Computed values

formula  symmetry  functional  min. optical phonon freq. at Γ (imag. as negative) [cm-1]
ScCu2Si  Cmcm  PET-MAD-S 1.6 (machine-learned potential)  116.9